| compound | space group | case | method | remark | EA [eV] |
|---|---|---|---|---|---|
| In₃GaPAs₃ | P3m1 | (112̄0) surface, film thickness 6.3 Å | GGA-PBEsol | - | 4.36 |
| HgZn₄S₄Se | Imm2 | (010) surface, film thickness 7.8 Å | PBEsol+D3(BJ) | - | 3.82 |
| ScIrO4 | P21/c | (001) surface, 10.6 Å film | HISS+SOC | doubtful | 6.05 |
| Bi₂Sb₂Se₃Te₃ | - | free-standing 2D crystal | TASK | - | 4.44 |
| AcCuF₆ | R3̄m | (112̄0) surface, film thickness 7.1 Å | r²SCAN | - | 7.61 |
| michenerite (PdBiTe) | - | (001) surface, film thickness 6.6 Å | vdW-DF3-opt1 | - | 4.45 |
| Al₂SiS | I4̄2d | (110) surface, film thickness 11.7 Å | r²SCAN+D4 | - | 4.37 |
| SrBiO₂Br | P2₁/m | (010) surface, film thickness 6.4 Å | r²SCAN+D3(BJ)-ATM | doubtful: the cell's symmetry or starting geometry may have kept it from a lower structure | 1.77 |
| UN2 | Fm-3m | (111) surface, 12.1 Å film | LDA+SOC | - | 4.98 |
| MgS | P4₂/mnm | (101) surface, film thickness 10.5 Å | r²SCAN | - | 2.80 |
| B₂CS | I4̄2d | (110) surface, film thickness 5.8 Å | r²SCAN | - | 4.08 |
| SrSnS2 | P21/m | (010) surface, 4.1 Å film | r²SCAN | - | 2.40 |